Calculated properties

DFT (PBEsol) gives tetragonal perovskite PbTiO3 (+1% biaxial strain in the (100) plane) (remark: without LO-TO splitting) a highest optical phonon frequency at Γ of 690 cm-1. As measured, unstrained PbTiO3 (tetragonal, P4mm) has a highest zone-centre phonon of 794 cm⁻¹ (single crystal, A1(LO3) mode, Raman).
r2SCAN meta-GGA predicts that InGa5P5As (space group P3m1, #156) has a unit-cell parameter a of 3.931 Å, a c-axis length of 19.32 Å, a crystal density of 4.452 g/cm3 and a mean NN distance of 2.380 Å.
HSE06 hybrid DFT gives the molybdenum chloride MoCl3 (space group R-3c, #167) a computed direct gap Eg,dir of 2.684 eV and a maximum atom-resolved spin moment of 2.223 μ_B.
r2SCAN meta-GGA predicts that Sc2TiO5 (space group Cmcm) has a computed band gap of 3.62 eV.
evGW@r2SCAN predicts that stannite Cu2CdGeTe4 has a computed band gap of 0.34 eV.
DFT (PBEsol) gives the Y-Cu compound YCu (space group P63/mmc, #194) (on the lattice of YPt) a mean NN distance of 2.830 Å and an avg. NN distance at the Cu site (8 neighbors) of 2.852 Å.
HSE06 hybrid DFT predicts that Mg2Sn2P3As (space group C2, #5) (+2.25% biaxial strain in the (001) plane) has a volume per atom of 26.2 Å^3/atom.
SevenNet-l3i5 (machine-learned potential) gives Mg3HgS4 (space group Cmmm) (remark: doubtful: the cell is unstable against strain in DFT) a shear modulus (VRH average) of 27.23 GPa, a Young's modulus (Voigt–Reuss–Hill average) of 72.71 GPa, a VRH Poisson's ratio of 0.335, a longitudinal sound speed in the polycrystalline material of 5.024 km s⁻¹, a transverse wave speed cT in a polycrystalline solid of 2.501 km s⁻¹ and a Debye temperature from elastic constants of 312.2 K.
SCAN+rVV10 predicts that Na3Ca3AsSb2 (space group P-62m, #189) (remark: doubtful: the cell isn't fully relaxed) has a heat of formation of -0.92 eV per atom.
DFT (PBEsol) gives the tin silicide SnSi3 (space group Cm, #8) (remark: without LO-TO splitting) a highest optical phonon frequency at Γ of 484 cm-1.
r2SCAN meta-GGA gives BaIn2Se2Te2 (space group Cccm) a mean electronic dielectric constant ε∞ of 6.317 and a polarization-averaged long-wavelength refractive index of 2.513.
rev-vdW-DF2+U+SOC gives the vanadium telluride VTe2 (space group P-6m2, #187) a maximum atom-resolved spin moment of 1.387 μ_B and a magnitude of the largest atomic orbital magnetic moment of 0.035 μ_B.
CHGNet 0.3.0 (machine-learned potential) gives Co5Pd (space group P-3m1) (remark: without LO-TO splitting) a highest optical phonon frequency at Γ of 237 cm-1.
r2SCAN+rVV10 gives HfMoSe2Te2 (space group P-3m1, #164) (on the lattice of HfZrSe2Te2) a min. optical phonon freq. at Γ (imag. as negative) of 18.61 cm-1.
HSE06 hybrid DFT predicts that the Pt-Ag-Cu compound PtAgCu2 (space group Fm-3m, #225) (remark: doubtful: it includes the strain energy of another functional's geometry) has a heat of formation of -0.08 eV per atom.
PBEsol+DMFT gives the titanium platinum gallium antimonide Ti2Pt2GaSb (space group I-42d, #122) a largest local d moment surviving at long times in the paramagnet of 0.000 μ_B and a largest unscreened (instantaneous) d-shell local moment of 1.587 μ_B.
MS2 predicts that Si6CSn3Ge2 (space group C2, #5) (remark: doubtful: it includes the strain energy of another functional's geometry) has a formation energy referenced to the C2 phases of Si6CGe5 and Si6CSn5 of 56.83 meV/atom.
HSE06 hybrid DFT gives the titanium molybdenum silicide TiMoSi (space group P-62m, #189) (remark: doubtful: it includes the strain energy of another functional's geometry) a heat of formation of -0.64 eV per atom.
DFT (PBEsol) predicts that the Cu-Al compound Cu3Al5 (space group Pmm2, #25) has a unit-cell parameter a of 3.764 Å, a lattice parameter b of 5.565 Å, a c-axis length of 5.328 Å, a crystal density of 4.844 g/cm3 and a mean NN distance of 2.592 Å.
HSE06 hybrid DFT gives K2CdSiSe4 (space group I-4) a computed direct gap Eg,dir of 2.999 eV.
HSE06 hybrid DFT predicts that CuGeP2 (space group I-42d, #122) (+2% biaxial strain in the (001) plane, other dimensions held) has a min. optical phonon freq. at Γ (imag. as negative) of 102.7 cm-1.
PET-OMat-S (machine-learned potential) predicts that Al4PAs2Sb (space group I-42m) has a shear modulus (VRH average) of 37.29 GPa, a Young's modulus (Voigt–Reuss–Hill average) of 93.93 GPa, an elastic constant C11 of 99.30 GPa, an elastic constant C12 of 47.12 GPa, an elastic constant C13 of 48.59 GPa and an elastic constant C33 of 98.06 GPa.
Stillinger-Weber (force field) predicts that Hg4STe3 (space group P3m1, #156) has a shear modulus (VRH average) of 15.89 GPa, a Young's modulus (Voigt–Reuss–Hill average) of 42.88 GPa, an elastic constant C11 of 70.20 GPa, an elastic constant C12 of 38.48 GPa, an elastic constant C13 of 34.12 GPa and an elastic constant C33 of 73.28 GPa.
rMS-RPBEl predicts that CuAl2-type Cr2B has a computed band gap of 0.00 eV. When it is measured, the band gap is 0 eV (tetragonal, metallic, no gap).
HSE06 hybrid DFT predicts that the rubidium mercury aluminum fluoride RbHgAlF6 (space group P312, #149) (on the lattice of RbHgGaF6) has a mean NN distance of 2.004 Å and an avg. NN distance at the Al site (6 neighbors) of 1.827 Å.
r2SCAN meta-GGA gives Cs2K2ZnP2 (space group R-3m) (+1.5% biaxial strain in the (11-20) plane, other dimensions held) a min. optical phonon freq. at Γ (imag. as negative) of 39.32 cm-1, a mean electronic dielectric constant ε∞ of 4.445 and a polarization-averaged long-wavelength refractive index of 2.108.
rMS-RPBEl gives Ca2LaSc (space group P4mm) (remark: doubtful) a ⟨vF⟩ of 1.533 10⁵ m/s.
OFR2 predicts that ZnMoS4 (space group P2/c) has a computed band gap of 0.00 eV.
DD-r2SCANH predicts that the magnesium cadmium sulfide Mg3CdS4 (space group R-3m, #166) has a computed band gap of 3.54 eV.
MACE-MPA-0 (machine-learned potential) predicts that TlTeS (space group P1, #1) has an incompressibility of 14 GPa.
r2SCAN+D3(BJ)-ATM predicts that RbMgN3O6 (space group R3, #146) has a heat of formation of -0.98 eV per atom.
PET-OMat-S (machine-learned potential) predicts that the Mn-Mo compound Mn5Mo (space group C2/m, #12) has a volume per atom of 12.0 Å^3/atom.